Formula; System; Functional; Remark; Result
non-crystalline In-Zn oxide of metal composition In:Zn = 1:1; "In atom (with a share of the trapped electrons; neighbours O at 2.08, 2.12, 2.47 and 2.56 Å; nearest metal Zn at 2.54 Å; 1.86 Å from the defect) at an O vacancy holding one H (charge -1; as H on metal; the missing O was bonded to 1 In and 2 Zn; nearest metals Zn at 1.7 Å, In at 1.9 Å, Zn at 2.0 Å, Zn at 3.1 Å and Zn at 3.4 Å)"; r²SCAN; "not checked against measurements; a learned potential made the glass; it may ionize in a larger cell; metals trap two of the electrons, and in HSE06 such forms are almost never as stable as charge +1; without the cell's charged background, about 0.2 eV higher per unit of positive charge; with the core hole its sign may differ"; "initial-state In 1s binding-energy shift (relative to its element's mean in the defect-free film) -0.30 eV; initial-state In 1s binding-energy shift (relative to the same atom without the defect) -0.19 eV"
amorphous In-Ga oxide (In:Ga = 1:1); "In atom (bonded to 5 O; 2.88 Å from the defect) at interstitial H (charge -1; as H on metal; nearest metals Ga at 1.5 Å, Ga at 2.6 Å, Ga at 2.9 Å, In at 2.9 Å and Ga at 3.0 Å)"; r²SCAN; "not checked against measurements; a learned potential made the glass; usually not the lowest form at this charge; includes a lasting rearrangement of the glass; without the cell's charged background, about 0.2 eV higher per unit of positive charge; with the core hole its sign may differ"; "initial-state In 1s binding-energy shift (relative to its element's mean in the defect-free film) 0.06 eV; initial-state In 1s binding-energy shift (relative to the same atom without the defect) 0.02 eV"
a-InGaZnO (In:Ga:Zn = 1:2:1); "In atom (bonded to 6 O; 2.58 Å from the defect) at interstitial H (charge +1; as a hydroxyl; nearest metals Zn at 2.4 Å, Ga at 2.4 Å, In at 2.6 Å, In at 2.6 Å and In at 2.7 Å)"; r²SCAN; "not checked against measurements; a learned potential made the glass; without the cell's charged background, about 0.2 eV higher per unit of positive charge; with the core hole its sign may differ"; "initial-state In 1s binding-energy shift (relative to its element's mean in the defect-free film) -0.28 eV; initial-state In 1s binding-energy shift (relative to the same atom without the defect) 0.00 eV"
In2O3 with an amorphous structure; "In atom (bonded to 7 O; to 6 O without the defect; 3.93 Å from the defect) at an O vacancy (charge +2; the missing O was bonded to 3 In; nearest metals In at 2.3 Å, In at 2.3 Å, In at 2.6 Å, In at 3.0 Å and In at 3.5 Å)"; r²SCAN; "not checked against measurements; a learned potential made the glass; includes a lasting rearrangement of the glass; without the cell's charged background, about 0.2 eV higher per unit of positive charge; with the core hole its sign may differ"; "initial-state In 1s binding-energy shift (relative to its element's mean in the defect-free film) 0.33 eV; initial-state In 1s binding-energy shift (relative to the same atom without the defect) 0.01 eV"
a-InGaZnO (In:Ga:Zn = 1:3:6); "In atom (bonded to 5 O; 2.75 Å from the defect) at an O vacancy with one H 2.4 Å away (charge -1; as H on metal; the missing O was bonded to 2 In, 1 Ga and 1 Zn; the metals nearest to the vacant site are In at 1.7 Å, Ga at 1.9 Å, Zn at 2.3 Å, In at 2.6 Å and Zn at 3.4 Å)"; r²SCAN; "not checked against measurements; a learned potential made the glass; it may ionize in a larger cell; metals trap two of the electrons, and in HSE06 such forms are almost never as stable as charge +1; without the cell's charged background, about 0.2 eV higher per unit of positive charge; with the core hole its sign may differ"; "initial-state In 1s binding-energy shift (relative to its element's mean in the defect-free film) -0.29 eV; initial-state In 1s binding-energy shift (relative to the same atom without the defect) -0.23 eV"
non-crystalline In-Ga oxide of metal composition In:Ga = 2:1; "In atom (bonded to 6 O; 3.82 Å from the defect) at an O vacancy holding two H (charge 0; as two H on metals; the missing O was bonded to 1 In and 2 Ga; nearest metals Ga at 1.9 Å, Ga at 2.0 Å, In at 2.5 Å, In at 3.1 Å and In at 3.3 Å)"; r²SCAN; "not checked against measurements; a learned potential made the glass; with the core hole its sign may differ"; "initial-state In 1s binding-energy shift (relative to its element's mean in the defect-free film) -0.11 eV; initial-state In 1s binding-energy shift (relative to the same atom without the defect) -0.07 eV"
non-crystalline In-Zn oxide of metal composition In:Zn = 2:1; "In atom (bonded to 6 O; 3.72 Å from the defect) at interstitial H (charge -1; as H on metal; nearest metals In at 1.9 Å, In at 2.0 Å, Zn at 2.9 Å, In at 3.1 Å and In at 3.1 Å)"; r²SCAN; "not checked against measurements; a learned potential made the glass; usually not the lowest form at this charge; without the cell's charged background, about 0.2 eV higher per unit of positive charge; with the core hole its sign may differ"; "initial-state In 1s binding-energy shift (relative to its element's mean in the defect-free film) 0.05 eV; initial-state In 1s binding-energy shift (relative to the same atom without the defect) 0.11 eV"
amorphous In-Ga-Zn oxide (In:Ga:Zn = 10:1:1); "In atom (bonded to 5 O; 3.92 Å from the defect) at an O vacancy (charge +2; the missing O was bonded to 4 In; nearest metals In at 2.1 Å, In at 2.4 Å, In at 2.4 Å, In at 2.7 Å and In at 3.6 Å)"; r²SCAN; "not checked against measurements; a learned potential made the glass; without the cell's charged background, about 0.2 eV higher per unit of positive charge; with the core hole its sign may differ"; "initial-state In 1s binding-energy shift (relative to its element's mean in the defect-free film) -0.19 eV; initial-state In 1s binding-energy shift (relative to the same atom without the defect) 0.14 eV"
a-InGaZnO (In:Ga:Zn = 2:1:2); "In atom (bonded to 6 O; 3.45 Å from the defect) at an O vacancy with one H 2.9 Å away (charge -1; as H on metal; the missing O was bonded to 2 Ga and 1 Zn; the metals nearest to the vacant site are In at 2.1 Å, In at 2.1 Å, Zn at 2.2 Å, Zn at 3.3 Å and Ga at 3.4 Å)"; r²SCAN; "not checked against measurements; a learned potential made the glass; it may ionize in a larger cell; metals trap two of the electrons, and in HSE06 such forms are almost never as stable as charge +1; includes a lasting rearrangement of the glass; without the cell's charged background, about 0.2 eV higher per unit of positive charge; with the core hole its sign may differ"; "initial-state In 1s binding-energy shift (relative to its element's mean in the defect-free film) -0.05 eV; initial-state In 1s binding-energy shift (relative to the same atom without the defect) 0.60 eV"
amorphous In-Ga oxide (In:Ga = 1:2); "In atom (bonded to 6 O; 3.04 Å from the defect) at an O vacancy with one H 2.7 Å away (charge -1; as H on metal; the missing O was bonded to 1 In and 2 Ga; the metals nearest to the vacant site are Ga at 0.8 Å, In at 2.3 Å, Ga at 2.8 Å, Ga at 3.2 Å and Ga at 3.5 Å)"; r²SCAN; "not checked against measurements; a learned potential made the glass; metals trap two of the electrons, and in HSE06 such forms are almost never as stable as charge +1; without the cell's charged background, about 0.2 eV higher per unit of positive charge; with the core hole its sign may differ"; "initial-state In 1s binding-energy shift (relative to its element's mean in the defect-free film) 0.16 eV; initial-state In 1s binding-energy shift (relative to the same atom without the defect) 0.25 eV"
a-InGaZnO (In:Ga:Zn = 2:3:1); "In atom (bonded to 5 O; to 4 O without the defect; 1.99 Å from the defect) at an O vacancy (charge +2; the missing O was bonded to 1 In and 2 Ga; nearest metals Ga at 1.9 Å, In at 2.0 Å, Ga at 2.2 Å, In at 2.9 Å and Ga at 3.6 Å)"; r²SCAN; "not checked against measurements; a learned potential made the glass; includes a lasting rearrangement of the glass; without the cell's charged background, about 0.2 eV higher per unit of positive charge; with the core hole its sign may differ"; "initial-state In 1s binding-energy shift (relative to its element's mean in the defect-free film) 0.39 eV; initial-state In 1s binding-energy shift (relative to the same atom without the defect) 0.29 eV"
amorphous In-Zn oxide (In:Zn = 1:2); "In atom (bonded to 5 O; 4.00 Å from the defect) at interstitial H (charge -1; as H on metal; nearest metals Zn at 1.6 Å, Zn at 1.7 Å, In at 2.8 Å, Zn at 2.8 Å and Zn at 3.3 Å)"; r²SCAN; "not checked against measurements; a learned potential made the glass; usually not the lowest form at this charge; without the cell's charged background, about 0.2 eV higher per unit of positive charge; with the core hole its sign may differ"; "initial-state In 1s binding-energy shift (relative to its element's mean in the defect-free film) -0.34 eV; initial-state In 1s binding-energy shift (relative to the same atom without the defect) -0.01 eV"
a-InGaZnO (In:Ga:Zn = 2:1:3); "In atom (bonded to 5 O; 2.58 Å from the defect) at an O vacancy (charge +2; the missing O was bonded to 2 In and 2 Zn; nearest metals Zn at 1.8 Å, In at 2.6 Å, Zn at 2.6 Å, In at 2.7 Å and In at 3.4 Å)"; r²SCAN; "not checked against measurements; a learned potential made the glass; includes a lasting rearrangement of the glass; without the cell's charged background, about 0.2 eV higher per unit of positive charge; with the core hole its sign may differ"; "initial-state In 1s binding-energy shift (relative to its element's mean in the defect-free film) 0.30 eV; initial-state In 1s binding-energy shift (relative to the same atom without the defect) -0.23 eV"
a-InGaZnO (In:Ga:Zn = 1:1:4); "In atom (with a share of the trapped electrons; neighbours O at 2.13, 2.13 and 2.18 Å; nearest metal Ga at 2.65 Å; 3.42 Å from the defect) at interstitial H (charge -1; as a hydroxyl; nearest metals Zn at 2.5 Å, Zn at 2.7 Å, Zn at 2.8 Å, Zn at 2.8 Å and Ga at 3.0 Å)"; r²SCAN; "not checked against measurements; a learned potential made the glass; metals trap two of the electrons, and in HSE06 such forms are almost never as stable as charge +1; without the cell's charged background, about 0.2 eV higher per unit of positive charge; with the core hole its sign may differ"; "initial-state In 1s binding-energy shift (relative to its element's mean in the defect-free film) 0.62 eV; initial-state In 1s binding-energy shift (relative to the same atom without the defect) 0.09 eV"
a-InGaZnO4 (low density, 4.75 g/cc); "In atom (bonded to 5 O; 3.41 Å from the defect) at an O vacancy with one H 4.1 Å away (charge +1; as H on metal; the missing O was bonded to 2 Ga and 1 Zn; the metals nearest to the vacant site are Zn at 2.0 Å, Ga at 2.5 Å, Ga at 3.3 Å, In at 3.6 Å and In at 3.7 Å)"; r²SCAN; "not checked against measurements; a learned potential made the glass; includes a lasting rearrangement of the glass; without the cell's charged background, about 0.2 eV higher per unit of positive charge; with the core hole its sign may differ"; "initial-state In 1s binding-energy shift (relative to its element's mean in the defect-free film) -0.29 eV; initial-state In 1s binding-energy shift (relative to the same atom without the defect) -0.20 eV"
non-crystalline In-Zn oxide of metal composition In:Zn = 1:5; "In atom (with a share of the trapped electrons; neighbours O at 2.16, 2.17 and 2.21 Å; nearest metal Zn at 2.77 Å; 1.7 Å from the defect) at an O vacancy (charge 0; the missing O was bonded to 2 In and 2 Zn; nearest metals In at 1.7 Å, Zn at 1.9 Å, Zn at 2.1 Å, In at 2.9 Å and Zn at 3.2 Å)"; r²SCAN; "not checked against measurements; a learned potential made the glass; it may ionize in a larger cell; with the core hole its sign may differ"; "initial-state In 1s binding-energy shift (relative to its element's mean in the defect-free film) 0.36 eV; initial-state In 1s binding-energy shift (relative to the same atom without the defect) -0.03 eV"
a-InGaZnO (In:Ga:Zn = 5:1:3); "In atom (bonded to 5 O; to 4 O without the defect; 3.30 Å from the defect) at an O vacancy (charge +2; the missing O was bonded to 2 In and 2 Zn; nearest metals Zn at 2.4 Å, In at 2.6 Å, Zn at 2.6 Å, In at 2.7 Å and In at 3.3 Å)"; r²SCAN; "not checked against measurements; a learned potential made the glass; includes a lasting rearrangement of the glass; without the cell's charged background, about 0.2 eV higher per unit of positive charge; with the core hole its sign may differ"; "initial-state In 1s binding-energy shift (relative to its element's mean in the defect-free film) -0.29 eV; initial-state In 1s binding-energy shift (relative to the same atom without the defect) -0.38 eV"
a-InGaZnO (In:Ga:Zn = 3:1:2); "In atom (bonded to 5 O; 3.41 Å from the defect) at interstitial H (charge +1; as a hydroxyl; nearest metals In at 2.5 Å, Ga at 2.5 Å, In at 2.6 Å, In at 2.7 Å and Zn at 2.8 Å)"; r²SCAN; "not checked against measurements; a learned potential made the glass; without the cell's charged background, about 0.2 eV higher per unit of positive charge; with the core hole its sign may differ"; "initial-state In 1s binding-energy shift (relative to its element's mean in the defect-free film) 0.30 eV; initial-state In 1s binding-energy shift (relative to the same atom without the defect) -0.03 eV"
non-crystalline In-Zn oxide of metal composition In:Zn = 1:3; "In atom (bonded to 5 O; 3.37 Å from the defect) at an O vacancy holding two H (charge 0; as two H on metals; the missing O was bonded to 4 Zn; nearest metals Zn at 1.7 Å, Zn at 2.0 Å, Zn at 2.5 Å, Zn at 3.1 Å and Zn at 3.4 Å)"; r²SCAN; "not checked against measurements; a learned potential made the glass; includes a lasting rearrangement of the glass; with the core hole its sign may differ"; "initial-state In 1s binding-energy shift (relative to its element's mean in the defect-free film) -0.07 eV; initial-state In 1s binding-energy shift (relative to the same atom without the defect) 0.02 eV"
non-crystalline In-Zn oxide of metal composition In:Zn = 5:1; "In atom (with a share of the trapped electrons; neighbours O at 2.17, 2.24, 2.25 and 2.26 Å; nearest metal In at 2.86 Å; 1.8 Å from the defect) at an O vacancy with one H 2.1 Å away (charge -1; as H on metal; the missing O was bonded to 3 In; the metals nearest to the vacant site are In at 1.7 Å, In at 1.8 Å, In at 2.2 Å, In at 3.6 Å and In at 3.9 Å)"; r²SCAN; "not checked against measurements; a learned potential made the glass; the structure isn't a minimum in HSE06; metals trap two of the electrons, and in HSE06 such forms are almost never as stable as charge +1; without the cell's charged background, about 0.2 eV higher per unit of positive charge; with the core hole its sign may differ"; "initial-state In 1s binding-energy shift (relative to its element's mean in the defect-free film) 0.61 eV; initial-state In 1s binding-energy shift (relative to the same atom without the defect) 0.32 eV"
amorphous In-Ga oxide (In:Ga = 3:1); "In atom (bonded to 5 O and 1 H; to 5 O without the defect; 2.38 Å from the defect) at two interstitial H from a split H2 (charge 0; as one H on metal and a hydroxyl; the metals nearest to either H are In at 1.9 Å, In at 2.4 Å, Ga at 2.4 Å, In at 2.5 Å and In at 2.9 Å)"; r²SCAN; "not checked against measurements; a learned potential made the glass; with the core hole its sign may differ"; "initial-state In 1s binding-energy shift (relative to its element's mean in the defect-free film) 0.47 eV; initial-state In 1s binding-energy shift (relative to the same atom without the defect) 0.11 eV"
a-InGaZnO (In:Ga:Zn = 3:2:1); "In atom (bonded to 6 O; 3.54 Å from the defect) at an O vacancy holding one H (charge -1; as H on metal; the missing O was bonded to 1 In, 1 Ga and 2 Zn; nearest metals Ga at 1.8 Å, Zn at 1.8 Å, In at 2.4 Å, Zn at 2.4 Å and Ga at 2.6 Å)"; r²SCAN; "not checked against measurements; a learned potential made the glass; it may ionize in a larger cell; metals trap two of the electrons, and in HSE06 such forms are almost never as stable as charge +1; without the cell's charged background, about 0.2 eV higher per unit of positive charge; with the core hole its sign may differ"; "initial-state In 1s binding-energy shift (relative to its element's mean in the defect-free film) -0.12 eV; initial-state In 1s binding-energy shift (relative to the same atom without the defect) -0.12 eV"
a-InGaZnO (In:Ga:Zn = 2:1:1); "In atom (bonded to 5 O; to 6 O without the defect; 2.85 Å from the defect) at interstitial H (charge -1; as a hydroxyl; nearest metals In at 2.4 Å, Ga at 2.5 Å, In at 2.8 Å, In at 2.8 Å and In at 3.2 Å)"; r²SCAN; "not checked against measurements; a learned potential made the glass; it may ionize in a larger cell; metals trap two of the electrons, and in HSE06 such forms are almost never as stable as charge +1; includes a lasting rearrangement of the glass; without the cell's charged background, about 0.2 eV higher per unit of positive charge; with the core hole its sign may differ"; "initial-state In 1s binding-energy shift (relative to its element's mean in the defect-free film) 0.54 eV; initial-state In 1s binding-energy shift (relative to the same atom without the defect) 0.32 eV"
a-InGaZnO (In:Ga:Zn = 5:1:6); "In atom (bonded to 5 O; 3.91 Å from the defect) at an O vacancy holding one H (charge -1; as H on metal; the missing O was bonded to 2 In and 2 Zn; nearest metals Zn at 2.0 Å, In at 2.0 Å, Zn at 2.2 Å, In at 2.4 Å and Zn at 3.1 Å)"; r²SCAN; "not checked against measurements; a learned potential made the glass; it may ionize in a larger cell; metals trap two of the electrons, and in HSE06 such forms are almost never as stable as charge +1; without the cell's charged background, about 0.2 eV higher per unit of positive charge; with the core hole its sign may differ"; "initial-state In 1s binding-energy shift (relative to its element's mean in the defect-free film) 0.10 eV; initial-state In 1s binding-energy shift (relative to the same atom without the defect) -0.01 eV"
amorphous In-Ga-Zn oxide (In:Ga:Zn = 1:3:2); "In atom (bonded to 5 O; to 6 O without the defect; 2.49 Å from the defect) at an O vacancy (charge 0; the missing O was bonded to 1 In and 2 Ga; nearest metals Ga at 1.6 Å, Ga at 1.8 Å, In at 2.5 Å, Ga at 3.0 Å and Zn at 3.2 Å)"; r²SCAN; "not checked against measurements; a learned potential made the glass; with the core hole its sign may differ"; "initial-state In 1s binding-energy shift (relative to its element's mean in the defect-free film) 0.51 eV; initial-state In 1s binding-energy shift (relative to the same atom without the defect) 0.47 eV"
a-InGaZnO (In:Ga:Zn = 4:2:3); "In atom (neighbours O at 2.10, 2.13, 2.15, 2.15 and 2.20 Å; nearest metal Zn at 3.24 Å; 2.14 Å from the defect) at an O vacancy (charge +2; the missing O was bonded to 2 In, 1 Ga and 1 Zn; nearest metals In at 2.1 Å, Zn at 2.3 Å, Ga at 2.5 Å, In at 2.7 Å and In at 3.4 Å)"; r²SCAN; "not checked against measurements; a learned potential made the glass; without the cell's charged background, about 0.2 eV higher per unit of positive charge; with the core hole its sign may differ"; "initial-state In 1s binding-energy shift (relative to its element's mean in the defect-free film) 0.53 eV; initial-state In 1s binding-energy shift (relative to the same atom without the defect) 0.75 eV"
non-crystalline In-Ga oxide of metal composition In:Ga = 1:5; "In atom (bonded to 6 O; 2.54 Å from the defect) at interstitial H (charge +1; as a hydroxyl; nearest metals Ga at 2.3 Å, Ga at 2.5 Å, In at 2.5 Å, Ga at 2.6 Å and Ga at 3.0 Å)"; r²SCAN; "not checked against measurements; a learned potential made the glass; without the cell's charged background, about 0.2 eV higher per unit of positive charge; with the core hole its sign may differ"; "initial-state In 1s binding-energy shift (relative to its element's mean in the defect-free film) -0.25 eV; initial-state In 1s binding-energy shift (relative to the same atom without the defect) -0.07 eV"
a-InGaZnO (In:Ga:Zn = 3:1:1); "In atom (neighbours O at 2.11, 2.13, 2.14, 2.20, 2.22 and 2.41 Å; nearest metal Ga at 2.96 Å), defect-free, melt-quenched sample 6"; r²SCAN; "not checked against measurements; a learned potential made the glass"; initial-state In 1s binding-energy shift (relative to its element's mean in the defect-free film) -0.03 eV